Computed values

Within TASK, Li₂IrIn [F4̄3m] (remark: not checked against measurements) is found to have a Fermi surface area summed over both spins of 25.8 Å⁻², a mean Fermi velocity of 9.52 ×10⁵ m/s and a density of states at the Fermi level of 0.267 states/(eV atom).

An O atom (bonded to 1 In, 1 Ga and 2 Zn; 2.62 Å from the defect) at an O vacancy holding one H (charge -1; as H on metal; the missing O was bonded to 1 In, 1 Ga and 1 Zn; nearest metals In at 1.7 Å, Zn at 1.8 Å, Ga at 2.3 Å, In at 3.7 Å and In at 4.2 Å) in amorphous InGaZnO4 of low density (4.75 g/cm³) was studied in LAK on r2SCAN geometries (remark: such values missed their lab check; a learned potential made the glass; metals trap two of the electrons, and in HSE06 such forms are almost never as stable as charge +1), where its quadrupole coupling C_Q of ¹⁷O equals -1.72 MHz.

Within r2SCAN on HSE06 geometries, a vacant nitrogen site (Va_N) in wurtzite gallium nitride (charge 0, spin 1/2, about Cs symmetry, nucleus: N with 4 Ga at 1.94 to 1.95 Å, 1.95 Å from the atom with the most spin) is found to have a quadrupole coupling eQVzz/h of ¹⁴N of 0.19 MHz and a net spin on the atom (in its Voronoi cell) of 0.068 electrons.

Within scalar-relativistic Hartree-Fock, a neutral Si atom interacting with a neutral Te atom in vacuum (lowest electronic state found, relative to the separate atoms) (remark: not checked against measurements) is found to have an interaction energy (0.25 Å apart) of 7776.5 eV, an interaction energy (0.3 Å apart) of 5193.8 eV, an interaction energy (0.35 Å apart) of 3601.0 eV, an interaction energy (0.4 Å apart) of 2538.5 eV, an interaction energy (0.45 Å apart) of 1838.7 eV and an interaction energy (0.5 Å apart) of 1369.3 eV.

Within a mean-field microkinetic model on optB88-vdW//rev-vdW-DF2 (worse than guessing on published processes), thermal ALD of IrSi on Si-terminated IrSi(011) (b < a < c setting) using IrCl(CO)₃ followed by SiH₂I₂ (doses: 10 Pa for 2 s then 100 Pa for 10 s, with 5 s purges) (remark: this model missed its lab check; growth from the precursor alone may be false; the model has no sink for the precursor's carbon, so any that stays limits growth; some by-products' volatility is assumed; self-limited growth, off the film's composition) is found to have a net Ir growth per cycle (300 °C) of 8.3 atoms/nm² and a net Si growth per cycle (300 °C) of 14 atoms/nm².

Within r2SCAN on r2SCAN+rVV10 geometries, an unsupported 5-cation-layer Hf₀.₅Zr₀.₅O₂ (111) slab cleaved from the centrosymmetric orthorhombic Pbcn phase (indexed on a 4.9 × 5.7 × 5.2 Å cell, Hf and Zr in alternate planes, at +3% biaxial strain, bare) (remark: not checked against measurements) is found to have an energy of the equally strained crystal that it was cut from relative to the bulk monoclinic (P21/c) phase without strain of 160.0 meV per cation.

zinc blende indium phosphide was studied in HSE06 (partly with r2SCAN force constants), where its highest phonon frequency equals 10.6 THz, its direction-averaged slow transverse sound speed equals 2.65 km/s, its direction-averaged fast transverse sound speed equals 3.07 km/s and its direction-averaged longitudinal sound speed equals 5.09 km/s.

Within B2GP-PLYP-D3(BJ)//ωB97X-D3(BJ), the gas-phase dissociative ionization e⁻ + Al(nBu)Cl2 → Al(nBu)Cl + Cl⁺ + 2 e⁻ (remark: not checked against measurements) is found to have a thermochemical threshold energy at 0 K of 17.95 eV.

P42/nmc-phase Hf₀.₇₅Zr₀.₂₅O₂ with 6.25% O-site vacancies left uncompensated (stress-free, one quasi-random Hf24Zr8O60 cell) was studied in DFT-LDA (remark: not checked against measurements), where its shortest edge of the pseudocubic cell equals 5.008 Å, its middle edge of the pseudocubic cell equals 5.009 Å and its longest edge of the pseudocubic cell equals 5.088 Å.

Within TASK on r2SCAN geometries, Al-substituted R3m InGaZnO₄ (In-site fraction 6.25%, dopant density 7.7×10²⁰ cm⁻³) (crystal with Ga and Zn in separate layers, periodic array of neutral dopants, at the undoped r2SCAN lattice, no spin-orbit coupling) (remark: not checked against measurements) is found to have a dopant scattering potential for electrons (rms matrix element times cell volume, between states 0.60 Å⁻¹ apart and 1.09 eV from the band edge) of 55 eV Å³.

nitrogen incorporated in place of oxygen in an amorphous oxide of In, Ga and Zn in the atomic ratio 1:4:1 (at an O site originally bonded to Ga at 1.80 Å, Ga at 1.81 Å, Ga at 2.03 Å) was studied in HSE06 (relaxed in HSE06) (remark: a learned potential made the glass; not checked against measurements, and a related check on crystals missed; one site in one model; includes a lasting rearrangement of the glass), where its effective correlation energy U equals 0.07 eV.

Within DFT (PBEsol), Mo_2 on the (101) face of α-cristobalite SiO₂, single silanol number 4.9 OH/nm² (lowest form found, unreacted with the surface) (remark: the same calculation in r2SCAN+rVV10 missed its lab check; rests on an intact structure that is metastable against reacting with the surface) is found to have a binding energy per atom against isolated adatoms (positive if bound) of 2.51 eV, an energy to detach one atom as an isolated adatom of 5.01 eV, an energy per atom relative to the bulk metal of 4.31 eV and a binding energy per atom against free atoms (positive if bound) of 2.81 eV.

Within PBEsol on HSE06 geometries, a cobalt-for-hafnium substitution (Co_Hf) in monoclinic hafnia [P2₁/c] (charge -1, spin 2, about C1 symmetry, nucleus: O with 3 Hf at 2.10 to 2.19 Å and 1 Co at 2.31 Å, 2.31 Å from the atom with the most spin) is found to have an isotropic ¹⁷O hyperfine coupling a of -8.20 MHz, an axial ¹⁷O hyperfine coupling b (A∥ = a + 2b) of -2.58 MHz, a quadrupole coupling eQVzz/h of ¹⁷O of -1.39 MHz and a net spin on the atom (in its Voronoi cell) of 0.056 electrons.

Within r2SCAN meta-GGA, V_O containing one H in amorphous In_3Ga_2Zn_1O_x (charge -1, with H bonded to Ga at 1.57 Å, In at 2.15 Å, and 2.62 Å from the nearest O) (remark: a learned potential made the glass; this method's wavenumbers just missed their lab check) is found to have a highest harmonic wavenumber of H of 1864 cm-1 and a Bader charge of H of -0.42 e.

The reaction N-H* + SiCl4 → N-SiCl3* + HCl (first ligand exchange) on NH₂/NH-terminated β-Si₃N₄(0001) (6.0 NH₂ nm⁻², 6.0 NH nm⁻²) (1.50 nm² cell) was studied in rev-vdW-DF2//r2SCAN+rVV10 (remark: r2SCAN+rVV10 missed its lab check on barriers; a lower path may exist), where its activation barrier (from the adsorbed state) equals 0.21 eV, its transition-state energy (relative to the separated reactants) equals -0.15 eV, its reverse barrier (from an intermediate) equals 0.08 eV and its overall barrier (largest rise from any state to a later one, desorption included) equals 0.21 eV.

The removal of one surface atom as NiF2(g) on initially bare NiAl(110), after adsorbing 26.0 F per nm² (0.92 nm² cell) was studied in RPBE//r2SCAN+rVV10 (remark: not checked against measurements; a rebuilt layer, which a real surface needn't reach; an upper bound), where its removal energy (at the easiest site found, with any ligands taken from the surface) equals 5.54 eV.